Calculated properties

Within DFT-r2SCAN, Ba2Ag4SnGe3 (P-4m2) is found to have an ε′(633 nm) of -5.3 and an Im(ε) at 633 nm of 8.0.
Within DFT-r2SCAN, Pt$_2$Zn (P2/m) is found to have an ε′(633 nm) of -8.3 and an Im(ε) at 633 nm of 20.
LaNi2AsN (Cmcm) was studied in DFT-r2SCAN, where its ε′(633 nm) equals 0.06 and its Im(ε) at 633 nm equals 12.
Within DFT-r2SCAN, Sc$_5$Co$_4$Si$_{10}$ (P4/mbm) is found to have an ε′(633 nm) of 2.0 and an Im(ε) at 633 nm of 19.
Y$_5$SbS$_5$ (C2/m) was studied in r2SCAN+rVV10, where its ε′(633 nm) equals 2.7 and its Im(ε) at 633 nm equals 0.92.
ScNbC (Pmmn) was studied in DFT-r2SCAN, where its ε′(633 nm) equals -2.0 and its Im(ε) at 633 nm equals 15.
Sc$_4$SbAsTe$_2$ (P2/m) was studied in DFT-r2SCAN, where its ε′(633 nm) equals 6.7 and its Im(ε) at 633 nm equals 8.5.
ScCu$_2$Au (Pmmn) was studied in DFT-r2SCAN, where its ε′(633 nm) equals 1.2 and its Im(ε) at 633 nm equals 13.
Within DFT-r2SCAN, Ba$_3$SrNi (Pm$\bar{3}$m) is found to have an ε′(633 nm) of -5.7 and an Im(ε) at 633 nm of 14.
Within DFT-r2SCAN, Y3Ir2Cu2Si4 (Immm) is found to have an ε′(633 nm) of 3.8 and an Im(ε) at 633 nm of 14.
Within DFT-r2SCAN, Zr$_5$AgIn$_3$ (P6$_3$/mcm) is found to have an ε′(633 nm) of -2.1 and an Im(ε) at 633 nm of 16.
CaTi$_2$Ir$_2$ (I4/mmm) was studied in DFT-r2SCAN, where its ε′(633 nm) equals 3.3 and its Im(ε) at 633 nm equals 14.
Within DFT-r2SCAN, Sr$_2$Pd$_6$GeBi (C2/m) is found to have an ε′(633 nm) of 0.92 and an Im(ε) at 633 nm of 16.
LiRuO2 (Pnnm) was studied in DFT-r2SCAN, where its ε′(633 nm) equals 5.0 and its Im(ε) at 633 nm equals 9.4.
Within DFT-r2SCAN, CaPt2SnSi (P4/nmm) is found to have an ε′(633 nm) of -9.7 and an Im(ε) at 633 nm of 15.
LiSn$_2$Br$_6$ (Pnnm) was studied in r2SCAN+rVV10, where its ε′(633 nm) equals 5.2 and its Im(ε) at 633 nm equals 0.56.